First-principles data

Compound  System  Method  Remark  Result
α-germanium  interstitial gallium diffusion, path: the lowest for long-range travel, charge +1  DFT-HSE06  -  migration energy 1.20 eV
Ti vacancy on Al-terminated L10 TiAl(111)  non-reconstructed surface, lowest-γ termination  RPBE  the same calculation in r2SCAN missed its lab check on pure metals' adatoms; its lowest form is 2 × Al vacancy plus Al on Ti's site plus Al adatom; may include the magnetism of the slab's underside; uses lower magnetic states in which it wasn't relaxed; this ideal face wouldn't be stable in equilibrium  E_m (∥ [1-10]) 2.09 eV; TS energy along [1-10] relative to the unreconstructed defect 1.11 eV; hopping barrier across [1-10] 2.09 eV; transition-state energy relative to the unreconstructed defect for migration perpendicular to [1-10] 1.11 eV